Simulation summary

With r²SCAN-D4//ωB97X-D3(BJ), we obtain for dissociative electron ionisation of an isolated CFBrI2 molecule giving neutral CFI2, Br⁺ and 2 outgoing electrons a thermochemical threshold Eth(0 K) of 14.12 eV.

With ωB97M-V//ωB97X-D3(BJ), we obtain for the gas-phase dissociative ionization e⁻ + IrCp(SMe2) → Ir(SMe2)⁺ + Cp + 2 e⁻ (remark: not checked against measurements; a ground state's spin is unsure) a thermochemical threshold Eth(0 K) of 10.12 eV.

Calculations on the gas-phase dissociative ionization e⁻ + CoCl2(NH3) → CoCl(NH3) + Cl⁺ + 2 e⁻ with ωB97M-V//ωB97X-D3(BJ) (remark: not checked against measurements) yield a thermochemical threshold Eth(0 K) of 16.60 eV.

With B2GP-PLYP-D3(BJ)//ωB97X-D3(BJ), we obtain for the gas-phase dissociative electron attachment e⁻ + ZnHPh → ZnH + Ph⁻ (remark: not checked against measurements) a thermochemical threshold Eth(0 K) of 2.52 eV.

Calculations on the gas-phase DEA channel SiF(OH)2 + e⁻ → SiF(OH)⁻ + OH with B2GP-PLYP-D3(BJ)//ωB97X-D3(BJ) (remark: not checked against measurements) yield a thermochemical threshold Eth(0 K) of 3.50 eV.

Calculations on dissociative electron ionisation of an isolated VBr2 molecule giving neutral VBr, Br⁺ and 2 outgoing electrons with CCSD(T)//ωB97X-D3(BJ) (remark: not checked against measurements) yield a thermochemical threshold Eth(0 K) of 15.95 eV.

Calculations on the loss of O⁻ from SnOBr on gas-phase electron attachment to leave neutral SnBr with B2GP-PLYP-D3(BJ)//ωB97X-D3(BJ) (remark: not checked against measurements) yield a thermochemical threshold Eth(0 K) of 1.89 eV.

With PBE0-D3(BJ)//ωB97X-D3(BJ), we obtain for dissociative electron ionisation of an isolated SnH2(NH2)2 molecule giving neutral SnH(NH2)2, H⁺ and 2 outgoing electrons (remark: not checked against measurements) a thermochemical threshold Eth(0 K) of 16.53 eV.

Calculations on the gas-phase dissociative ionization e⁻ + Si(OEt)2 → Si(OEt) + OEt⁺ (rearranged) + 2 e⁻ with CCSD(T)//ωB97X-D3(BJ) (remark: not checked against measurements) yield a thermochemical threshold Eth(0 K) of 11.13 eV.

Calculations on the loss of H⁻ from CH2Br2 on gas-phase electron attachment to leave neutral CHBr2 with B2GP-PLYP-D3(BJ)//ωB97X-D3(BJ) (remark: not checked against measurements) yield a thermochemical threshold Eth(0 K) of 3.53 eV.

Calculations on the gas-phase dissociative ionization e⁻ + EtCOMe → CH3CO + C2H5⁺ + 2 e⁻ (parent molecule: 2-butanone) with B2GP-PLYP-D3(BJ)//ωB97X-D3(BJ) (remark: this method's mean absolute error is over its lab check's limit) yield a thermochemical threshold Eth(0 K) of 11.50 eV.

With r²SCAN-D4//ωB97X-D3(BJ), we obtain for dissociative electron ionisation of an isolated MoO2ClBr molecule giving neutral MoOClBr, O⁺ and 2 outgoing electrons (remark: not checked against measurements) a thermochemical threshold Eth(0 K) of 20.08 eV.

With B2GP-PLYP-D3(BJ)//ωB97X-D3(BJ), we obtain for the gas-phase dissociative ionization e⁻ + Se(SiMe3)F → Se(SiMe3) + F⁺ + 2 e⁻ (remark: not checked against measurements) a thermochemical threshold Eth(0 K) of 20.62 eV.

Calculations on the electron-impact fragmentation of SnF3(NH2) gas into the cation SnF2(NH2)⁺ and the atomic anion F⁻ with B2GP-PLYP-D3(BJ)//ωB97X-D3(BJ) (remark: not checked against measurements; a structure keeps a stray imaginary mode) yield a thermochemical threshold Eth(0 K) of 10.05 eV.

With ωB97M-V//ωB97X-D3(BJ), we obtain for the dissociative attachment process e + AsF2Br → Br + AsF2⁻ in the gas phase (remark: not checked against measurements) a thermochemical threshold Eth(0 K) of 1.62 eV.

With B2GP-PLYP-D3(BJ)//ωB97X-D3(BJ), we obtain for electron-impact cracking of NiOI gas to NiO⁺ + I + 2e⁻ (remark: not checked against measurements) a thermochemical threshold Eth(0 K) of 10.94 eV.

Calculations on formation of C3H5⁻ (allyl anion) and neutral Mg by DEA to gaseous Mg(allyl) with r²SCAN-D4//ωB97X-D3(BJ) (remark: not checked against measurements) yield a thermochemical threshold Eth(0 K) of 0.43 eV.

Calculations on the gas-phase dissociative ionization e⁻ + InMe2(NC4H8) → InMe(NC4H8) + CH3⁺ + 2 e⁻ (ligand: pyrrolidino) with B2GP-PLYP-D3(BJ)//ωB97X-D3(BJ) (remark: not checked against measurements) yield a thermochemical threshold Eth(0 K) of 12.44 eV.

With r²SCAN-D4//ωB97X-D3(BJ), we obtain for the loss of Cl⁻ from GaCl3(NH3) on gas-phase electron attachment to leave neutral GaCl2(NH3) (remark: not checked against measurements) a thermochemical threshold Eth(0 K) of 0.85 eV.

Calculations on electron-impact cracking of SnHBr gas to SnH⁺ + Br + 2e⁻ with r²SCAN-D4//ωB97X-D3(BJ) (remark: not checked against measurements) yield a thermochemical threshold Eth(0 K) of 10.85 eV.

Calculations on dissociative electron ionisation of an isolated HfO molecule (products: Hf, O⁺, 2 e⁻) with CCSD(T)//ωB97X-D3(BJ) (remark: not checked against measurements; includes a large, rough spin-orbit shift; an atom's spin-orbit lowering may be too small) yield a thermochemical threshold Eth(0 K) of 21.94 eV.

With PBE0-D3(BJ)//ωB97X-D3(BJ), we obtain for the gas-phase ion-pair formation e⁻ + MgH(NMe2) → Mg(NMe2)⁺ + H⁻ + e⁻ (remark: not checked against measurements; a ground state's spin is unsure) a thermochemical threshold Eth(0 K) of 8.96 eV.

With PBE0-D3(BJ)//ωB97X-D3(BJ), we obtain for the loss of I⁻ from ZrClI on gas-phase electron attachment to leave neutral ZrCl (remark: not checked against measurements; a ground state's spin is unsure) a thermochemical threshold Eth(0 K) of 0.88 eV.

Calculations on the electron-induced cleavage of a free Al(SiH3)2 molecule into neutral Al(SiH3), the SiH3⁺ fragment ion and 2 outgoing electrons with PBE0-D3(BJ)//ωB97X-D3(BJ) (remark: not checked against measurements) yield a thermochemical threshold Eth(0 K) of 10.04 eV.